DFT results

PBEsol on HSE06 geometries gives V_O–Zr_La in hexagonal La2O3 (P-3m1, no. 164) (charge 0, spin 1/2, on the O site with 4 La at a mean 2.39 Å, about Cs symmetry, nucleus: La with 7 O at 2.36 to 2.69 Å, 3.99 Å from the atom with the most spin, mean of 2 alike) (remark: hardly checked against measurements for such a metal; this charge is never the stable one; the orbital term is left out, and may be large; the isotropic part lacks core polarization) an isotropic part of the ¹³⁹La hyperfine tensor of 7.75 MHz and a ¹³⁹La dipolar hyperfine term A_dip (A∥ = A_iso + 2A_dip) of 0.49 MHz.